PBE0-D3(BJ) gives gaseous SnH3(NMe2) a d_min(Sn-H), central atom to ligand of 1.707 Å, an upper end of the range of central Sn to ligand H distances of 1.721 Å, a Sn-N internuclear separation (center-ligand) of 2.032 Å, an IAO atomic charge at the Sn centre of 0.82 e and a Bader charge of the central Sn atom of 1.59 e. ωB97X-D3(BJ) predicts that gaseous SnH3(iPr)⁻ (doublet, anion of: trihydrido(isopropyl)tin) (remark: the ion is at best metastable) has a minimum center–ligand bond length r(Sn–H) of 1.763 Å, a longest center-to-ligand Sn–H distance of 1.899 Å, a Sn–C distance (center to ligand) of 2.209 Å, a minimum bond angle θ(C–Sn–H) of 90 °, a maximum C-Sn-H angle of 101 ° and a smallest H–Sn–H valence angle of 98 °. ωB97X-D3(BJ) predicts that gaseous SnH(SiH3)⁺ (doublet, rearranged, cation of: hydrido(silyl)tin) has a shortest Sn–H interatomic distance of 2.244 Å and a Sn–Si separation of 2.915 Å. PBE0-D3(BJ) predicts that gaseous SnH2(thf) (thf: tetrahydrofuran) has a d_min(Sn-H), central atom to ligand of 1.777 Å, an upper end of the range of central Sn to ligand H distances of 1.787 Å, a Sn-O internuclear separation (center-ligand) of 2.344 Å, an IAO atomic charge at the Sn centre of 0.21 e and a Bader charge of the central Sn atom of 0.84 e. ωB97X-D3(BJ) predicts that gaseous SnH3(OH)⁻ (doublet, anion of: trihydrido(hydroxo)tin) (remark: the ion is at best metastable) has a minimum center–ligand bond length r(Sn–H) of 1.746 Å, a longest center-to-ligand Sn–H distance of 1.850 Å, a Sn–O separation of 2.146 Å, a smallest H–Sn–H valence angle of 96 °, a θ_max(H–Sn–H) of 102 ° and a minimum bond angle θ(H–Sn–O) of 93 °. ωB97X-D3(BJ) predicts that gaseous SnH3(vinyl)⁻ (doublet, anion of: trihydrido(vinyl)tin) (remark: the ion is at best metastable) has a minimum center–ligand bond length r(Sn–H) of 1.756 Å, a longest center-to-ligand Sn–H distance of 1.882 Å, a Sn–C distance (center to ligand) of 2.275 Å, a minimum bond angle θ(C–Sn–H) of 93 °, a maximum C-Sn-H angle of 164 ° and a smallest H–Sn–H valence angle of 94 °.